compound; case; functional; remark; result
an O vacancy with added H near the interface of amorphous Al2O3 on amorphous SiO2; 0.5 Å into the amorphous SiO2 from interface 1; HSE06; "one site in one model; the defect moves or rebonds away from this site"; "total spin magnetic moment (q = 0) 1 μ_B; distance from the H atom to its nearest bonded neighbor, Si, in the 0 charge state 1.450 angstrom; IAO charge on the hydrogen atom (q = 0) -0.11 e; largest atomic Hirshfeld spin population, on Si, charge state 0 0.56 μ_B"
near-interface O vacancy in a-SiO₂/β-Ga₂O₃(2̄01); 1.0 Å into the β-Ga2O3 from interface 1, at a site bonded to 3 Ga + 1 Si; HSE06; one site in one model; "total spin magnetic moment (q = +1) 1 μ_B; shortest Ga-Ga distance across the vacancy in charge state +1 3.12 angstrom; largest atomic Hirshfeld spin population, on Ga, charge state +1 0.28 μ_B"
extra Ag atom in hydrogenated amorphous silicon carbide (SiC:H) with 42% H; charge state 0, averaged over the lowest-energy site in each cell; r2SCAN; the glass is a bond-switching model; total spin magnetic moment 1 μ_B
an O vacancy near the interface of SiO2 on Si3N4 (model 2); 4.2 Å into the amorphous SiO2 from interface 1, at a site bonded to 2 Si; HSE06; one site in one model; "total spin magnetic moment (q = 0) 0.00 μ_B; shortest Si-Si distance across the vacancy in charge state 0 2.42 angstrom"
interstitial H near the interface of SiO2 on Si(001) (model 2); 1.3 Å into the Si from interface 1, bonded to 2 Si at charge +1, bonded to 1 Si at charge -1; HSE06; one site in one model; "total spin magnetic moment (q = 0) 1 μ_B; distance from the H atom to its nearest bonded neighbor, Si, in the 0 charge state 1.487 angstrom; IAO charge on the hydrogen atom (q = 0) -0.11 e; largest atomic Hirshfeld spin population, on Si, charge state 0 0.47 μ_B"
N vacancy near the interface of Si₃N₄ on the polar faces of Al₀.₂₅Ga₀.₇₅N; 1.4 Å into the Al₀.₂₅Ga₀.₇₅N from interface 1, the metal face, (0001), of Al₀.₂₅Ga₀.₇₅N against Si₃N₄, site bonded to 4 Ga; HSE06; one site in one model; "total spin magnetic moment (q = 0) 1 μ_B; shortest Ga-Ga distance across the vacancy in charge state 0 2.83 angstrom; largest atomic Hirshfeld spin population, on Ga, charge state 0 0.24 μ_B"
tin on the indium site near the interface of a-HfO₂ on a-In₃GaZn₂O₈; 2.4 Å deep in the a-In₃GaZn₂O₈ layer measured from interface 2, bonded to 6 O; HSE06; one site in one model; "total spin magnetic moment (q = +1) 0.00 μ_B; distance from the Sn atom to its nearest bonded neighbor, O, in the +1 charge state 2.003 angstrom; IAO charge on the tin atom (q = +1) 1.71 e"
an extra Sr atom in amorphous Si2N2O; charge 0, mean over cells; r2SCAN; "a learned potential made the glass; the guest binds to a flaw of the glass in some cells"; "total magnetization at the starting point of the migration path 0.0 μ_B; Sr nearest-neighbor distance before migration 2.39 angstrom; elastic strain energy of the glass network at the start of migration 5.77 eV"
H_i close to the Si(111)–Si₃N₄ boundary; site in a-Si₃N₄ at 5.4 Å from interface no. 1, bound to 1 N in the +1 state and to 1 Si in the -1 state; HSE06; one site in one model; "total spin magnetic moment (q = +1) 0.00 μ_B; distance from the H atom to its nearest bonded neighbor, N, in the +1 charge state 1.023 angstrom; IAO charge on the hydrogen atom (q = +1) 0.30 e"
As vacancy with added O near the Al₂O₃/As-terminated GaAs(001) interface; depth 0.7 Å in the GaAs, upper As-terminated (001) face against Al₂O₃, interface 1; HSE06; one site in one model; "total spin magnetic moment (q = -1) 0.00 μ_B; distance from the O atom to its nearest bonded neighbor, Al, in the -1 charge state 1.703 angstrom; IAO charge on the oxygen atom (q = -1) -0.97 e"
an O dangling bond (backed by one Si) with added F near the interface of SiO2 on the polar faces of 4H-SiC; 3.3 Å into the amorphous SiO2 from interface 1, the Si face, (0001), of 4H-SiC against SiO2; HSE06; "one site in one model; the passivant doesn't stay bonded at the defect; the defect moves or rebonds away from this site; its depth differs with its charge"; "total spin magnetic moment (q = -2) 0.00 μ_B; distance from the F atom to its nearest bonded neighbor, Si, in the -2 charge state 1.574 angstrom; IAO charge on the fluorine atom (q = -2) -0.51 e"
As_Ga near the pseudomorphic In₀.₅Ga₀.₅As/InP(001) heterointerface; distance from interface 1 into In₀.₅Ga₀.₅As = 2.3 Å, 4 bonds to As; HSE06; one site in one model; "total spin magnetic moment (q = +1) 1 μ_B; shortest bond length of the As atom, to As, charge state +1 2.520 angstrom; IAO charge on the arsenic atom (q = +1) 0.26 e; largest atomic Hirshfeld spin population, on As, charge state +1 0.17 μ_B"